DFT results

crystal & space group & method & energy offset ΔE to the next same-spin valence band [eV] \\
\hline
orthorhombic K$_{2}$NiI$_{2}$Br$_{2}$ & Fmmm, no. 69 & r2SCAN+U+rVV10 & 0.16 \\